DFT results

Q: What does HSE06 on r2SCAN geometries give for a Zn atom (bonded to 4 O; 2.51 Å from the defect) at interstitial H (charge -1; as H on metal; nearest metals Zn at 1.7 Å, In at 1.9 Å, Zn at 2.5 Å, In at 2.9 Å and Zn at 3.2 Å) in amorphous multicomponent oxide with In, Ga and Zn cations in a mole ratio of 1:1:4 (remark: such values missed their lab check; a learned potential made the glass; usually not the lowest form at this charge)?
A: The ⁶⁷Zn C_Q is -17.9 MHz.

Task: estimate the r²SCAN result for a Zn atom (bonded to 4 O at 1.90 to 2.24 Å) in amorphous multicomponent oxide with In, Ga and Zn cations in a mole ratio of 1:1:2 (quenched sample no. 1, free of defects) (remark: such values missed their lab check; a learned potential made the glass).
Answer: ⁶⁷Zn C_Q 31.8 MHz and η (EFG) 0.28

Task: estimate the r²SCAN result for a Zn atom (bonded to 4 O; 3.82 Å from the defect) at interstitial H (charge +1; as a hydroxyl; nearest metals In at 2.6 Å, Ga at 2.6 Å, In at 2.7 Å, Ga at 2.8 Å and In at 2.8 Å) in amorphous multicomponent oxide with In, Ga and Zn cations in a mole ratio of 2:1:1 (remark: such values missed their lab check; a learned potential made the glass).
Answer: ⁶⁷Zn C_Q 24.5 MHz and η (EFG) 0.76

Q: What does r²SCAN give for a Zn atom (bonded to 4 O; 2.68 Å from the defect) at an O vacancy holding two H (charge +2; as one H on metal and a hydroxyl; the missing O was bonded to 2 Ga and 1 Zn; nearest metals Ga at 1.7 Å, Ga at 2.1 Å, Zn at 2.2 Å, Zn at 3.3 Å and Zn at 3.5 Å) in amorphous GaZnO_x (Ga/Zn = 1/1) (remark: such values missed their lab check; a learned potential made the glass)?
A: The ⁶⁷Zn C_Q is -23.6 MHz and the η (EFG) is 0.26.

Task: estimate the HSE06 on r2SCAN geometries result for a Zn atom (bonded to 4 O; 3.92 Å from the defect) at an O vacancy holding two H (charge +2; as one H on metal and a hydroxyl; the missing O was bonded to 3 In; nearest metals In at 2.1 Å, In at 2.2 Å, In at 2.9 Å, Zn at 3.5 Å and In at 3.6 Å) in amorphous InZnO_x (In/Zn = 1/5) (remark: such values missed their lab check; a learned potential made the glass).
Answer: ⁶⁷Zn C_Q 25.5 MHz

Q: What does HSE06 on r2SCAN geometries give for a Zn atom (bonded to 4 O; 3.79 Å from the defect) at interstitial H (charge +1; as a hydroxyl; nearest metals Zn at 2.2 Å, Ga at 2.4 Å, Zn at 2.6 Å, Zn at 2.7 Å and In at 2.7 Å) in a-InGaZnO4 (cooling rate 270 K/ps) (remark: such values missed their lab check; a learned potential made the glass)?
A: The ⁶⁷Zn C_Q is 21.8 MHz.

Q: What does r²SCAN give for a Zn atom (bonded to 4 O; 3.95 Å from the defect) at an O vacancy holding two H (charge 0; as two H on metals; the missing O was bonded to 1 In and 3 Zn; nearest metals Zn at 2.1 Å, Zn at 2.1 Å, Zn at 2.3 Å, In at 2.3 Å and Zn at 3.2 Å) in amorphous InZnO_x (In/Zn = 1/3) (remark: such values missed their lab check; a learned potential made the glass)?
A: The ⁶⁷Zn C_Q is 23.2 MHz and the η (EFG) is 0.75.

Task: estimate the HSE06 on r2SCAN geometries result for a Zn atom (bonded to 4 O; 3.37 Å from the defect) at an O vacancy holding one H (charge -1; as H on metal; the missing O was bonded to 1 In, 1 Ga and 1 Zn; nearest metals Ga at 2.1 Å, Zn at 2.3 Å, Zn at 3.1 Å, In at 3.4 Å and Zn at 3.5 Å) in amorphous multicomponent oxide with In, Ga and Zn cations in a mole ratio of 1:3:6 (remark: such values missed their lab check; a learned potential made the glass; it may ionize in a larger cell; metals trap two of the electrons, and in HSE06 such forms are almost never as stable as charge +1).
Answer: ⁶⁷Zn C_Q -14.7 MHz

Q: What does LAK on r2SCAN geometries give for a Zn atom (bonded to 4 O; 3.55 Å from the defect) at an O vacancy (charge 0; the missing O was bonded to 1 In and 3 Zn; nearest metals In at 1.5 Å, Zn at 1.7 Å, Zn at 2.4 Å, Zn at 2.4 Å and In at 3.4 Å) in amorphous InZnO_x (In/Zn = 1/1) (remark: such values missed their lab check; a learned potential made the glass)?
A: The ⁶⁷Zn C_Q is 20.9 MHz.

Q: What does r²SCAN give for a Zn atom (bonded to 4 O; 3.05 Å from the defect) at an O vacancy (charge +2; the missing O was bonded to 2 In and 1 Zn; nearest metals Zn at 2.1 Å, In at 2.4 Å, In at 2.4 Å, Zn at 3.0 Å and In at 3.3 Å) in amorphous multicomponent oxide with In, Ga and Zn cations in a mole ratio of 5:1:6 (remark: such values missed their lab check; a learned potential made the glass; includes a lasting rearrangement of the glass)?
A: The ⁶⁷Zn C_Q is 7.8 MHz and the η (EFG) is 0.80.

Task: estimate the r²SCAN result for a Zn atom (bonded to 4 O; 3.44 Å from the defect) at interstitial H (charge -1; as H on metal; nearest metals Ga at 1.5 Å, Zn at 2.5 Å, In at 2.5 Å, Ga at 3.0 Å and Zn at 3.4 Å) in amorphous multicomponent oxide with In, Ga and Zn cations in a mole ratio of 1:3:2 (remark: such values missed their lab check; a learned potential made the glass; usually not the lowest form at this charge).
Answer: ⁶⁷Zn C_Q 22.2 MHz and η (EFG) 0.28

Task: estimate the LAK on r2SCAN geometries result for a Zn atom (bonded to 4 O; 2.60 Å from the defect) at interstitial H (charge +1; as a hydroxyl; nearest metals Zn at 2.4 Å, Zn at 2.6 Å, Zn at 2.6 Å, Zn at 3.0 Å and Ga at 3.0 Å) in amorphous GaZnO_x (Ga/Zn = 1/5) (remark: such values missed their lab check; a learned potential made the glass).
Answer: ⁶⁷Zn C_Q -24.2 MHz

Task: estimate the LAK on r2SCAN geometries result for a Zn atom (neighbours O at 1.90, 1.97 and 2.01 Å; H at 1.65 Å; nearest metal Ga at 2.89 Å; 1.65 Å from the defect) at interstitial H (charge -1; as H on metal; nearest metals Zn at 1.7 Å, Ga at 1.7 Å, Zn at 2.3 Å, Zn at 2.7 Å and Ga at 3.1 Å) in amorphous In-Ga-Zn oxide (In:Ga:Zn = 4:1:1) (remark: such values missed their lab check; a learned potential made the glass; usually not the lowest form at this charge).
Answer: ⁶⁷Zn C_Q -18.2 MHz and η (EFG) 0.74

Q: What does LAK on r2SCAN geometries give for a Zn atom (bonded to 4 O; 2.95 Å from the defect) at interstitial H (charge -1; as H on metal; nearest metals In at 1.9 Å, In at 2.3 Å, Zn at 2.6 Å, Zn at 2.9 Å and In at 3.2 Å) in amorphous InZnO_x (In/Zn = 5/1) (remark: such values missed their lab check; a learned potential made the glass; usually not the lowest form at this charge)?
A: The ⁶⁷Zn C_Q is 25.7 MHz.

Task: estimate the r2SCAN with semicore states result for a Zn atom (bonded to 5 O at 1.90 to 2.47 Å) in amorphous multicomponent oxide with In, Ga and Zn cations in a mole ratio of 2:2:1 (quenched sample no. 6, free of defects) (remark: such values missed their lab check; a learned potential made the glass; the sign means little, as η is near 1).
Answer: ⁶⁷Zn C_Q 31.6 MHz

Q: What does r2SCAN with semicore states give for a Zn atom (bonded to 4 O at 1.87 to 2.15 Å) in amorphous multicomponent oxide with In, Ga and Zn cations in a mole ratio of 1:2:1 (quenched sample no. 4, free of defects) (remark: such values missed their lab check; a learned potential made the glass)?
A: The ⁶⁷Zn C_Q is -38.8 MHz.

Task: estimate the LAK on r2SCAN geometries result for a Zn atom (bonded to 4 O at 1.92 to 2.10 Å) in amorphous GaZnO_x (Ga/Zn = 2/1) (quenched sample no. 1, free of defects) (remark: such values missed their lab check; a learned potential made the glass).
Answer: ⁶⁷Zn C_Q -25.6 MHz

Task: estimate the LAK on r2SCAN geometries result for a Zn atom (neighbours O at 1.99, 2.00, 2.04 and 2.06 Å; nearest metal Zn at 3.05 Å; 3.54 Å from the defect) at interstitial H (charge +1; as a hydroxyl; nearest metals Zn at 2.5 Å, In at 2.6 Å, Ga at 2.6 Å, In at 3.3 Å and Ga at 3.4 Å) in amorphous In-Ga-Zn oxide (In:Ga:Zn = 4:2:3) (remark: such values missed their lab check; a learned potential made the glass; includes a lasting rearrangement of the glass).
Answer: ⁶⁷Zn C_Q 36.6 MHz and η (EFG) 0.22

Task: estimate the r²SCAN result for a Zn atom (bonded to 3 O; to 4 O without the defect; 2.23 Å from the defect) at interstitial H (charge -1; as a hydroxyl; nearest metals Zn at 2.2 Å, In at 2.4 Å, In at 2.6 Å, In at 2.7 Å and Ga at 3.0 Å) in amorphous multicomponent oxide with In, Ga and Zn cations in a mole ratio of 3:1:2 (remark: such values missed their lab check; a learned potential made the glass; metals trap two of the electrons, and in HSE06 such forms are almost never as stable as charge +1).
Answer: ⁶⁷Zn C_Q 21.7 MHz and η (EFG) 0.46

Q: What does r²SCAN give for a Zn atom (bonded to 4 O; to 5 O without the defect; 2.53 Å from the defect) at an O vacancy (charge 0; the missing O was bonded to 2 Ga and 2 Zn; nearest metals Ga at 1.5 Å, Ga at 1.7 Å, Zn at 2.5 Å, Zn at 2.6 Å and Ga at 3.3 Å) in amorphous GaZnO_x (Ga/Zn = 5/1) (remark: such values missed their lab check; a learned potential made the glass)?
A: The ⁶⁷Zn C_Q is 35.2 MHz and the η (EFG) is 0.50.